## aqueous reaction with reactants H2O2 and GeH(GeH3)(SiH3)2 and products H2O and Ge(OH)(GeH3)(SiH3)2, undissociated species, c = 1 mol/L, pure H2O as implicit solvent only
DLPNO-CCSD(T)/CBS//B3LYP-D4 plus ωB97M-V/SMD solvation results
remark: checked against only a few measurements
G(products) − G(reactants) at 25 °C: -352.8 kJ mol⁻¹

## aqueous reaction with reactants CH3C(O)OOH and SiH2F(SiH3) and products CH3COOH and SiHF(OH)(SiH3), undissociated species, c = 1 mol/L, pure H2O as implicit solvent only
DLPNO-CCSD(T)/CBS//B3LYP-D4 plus ωB97M-V/SMD solvation results
remark: checked against only a few measurements
G(products) − G(reactants) at 25 °C: -450.4 kJ mol⁻¹

## the aqueous reaction H4F2N2Si2 (SMILES F[Si]1(F)N[SiH2]N1) + H2O → SiF2(OH)(NHSiH2NH2), undissociated molecules at 1 mol/L in pure water, no explicit solvent
DLPNO-CCSD(T)/CBS//B3LYP-D4 plus ωB97M-V/SMD solvation results
remark: checked against only a few measurements
G(products) − G(reactants) at 25 °C: -97.1 kJ mol⁻¹

## the aqueous reaction HBr + AlCl2(NH2)(H2O) → NH3 + AlBrCl2(H2O), undissociated molecules at 1 mol/L in pure water, no explicit solvent
DLPNO-CCSD(T)/CBS//B3LYP-D4 plus ωB97M-V/SMD solvation results
remark: checked against only a few measurements
G(products) − G(reactants) at 25 °C: 6.5 kJ mol⁻¹

## reaction H3PO4 + AlCl2(NH2)(H2O) → NH3 + P(O)(OH)2(OAlCl2(H2O)) in water, undissociated species, c = 1 mol/L, pure H2O as implicit solvent only
DLPNO-CCSD(T)/CBS//B3LYP-D4 plus ωB97M-V/SMD solvation results
remark: checked against only a few measurements
G(products) − G(reactants) at 25 °C: 1.7 kJ mol⁻¹

## aqueous reaction HF + [SiF3(OAl(OH)3)]⁻ → SiF4 + [Al(OH)4]⁻, undissociated species, c = 1 mol/L, pure H2O as implicit solvent only
PBE0-D3(BJ)/SMD//B3LYP-D4 results
remark: checked against only a few measurements; the continuum hydrates HF too weakly; continuum solvation is poor at so high a charge
G(products) − G(reactants) at 25 °C: 31.1 kJ mol⁻¹

## aqueous reaction with reactants HOCl and SiH2(OH)(GeH3) and products HCl and SiH2(OH)(OGeH3), undissociated species, c = 1 mol/L, pure H2O as implicit solvent only
PBE0-D3(BJ)/SMD//B3LYP-D4 results
remark: checked against only a few measurements
G(products) − G(reactants) at 25 °C: -356.3 kJ mol⁻¹

## aqueous reaction with reactants SiF(SiH3)3 and S(O)2(OH)(OOH) and products SiF(SiH3)2(OSiH3) and H2SO4, undissociated species, c = 1 mol/L, pure H2O as implicit solvent only
DLPNO-CCSD(T)/CBS//B3LYP-D4 plus ωB97M-V/SMD solvation results
remark: checked against only a few measurements
G(products) − G(reactants) at 25 °C: -546.5 kJ mol⁻¹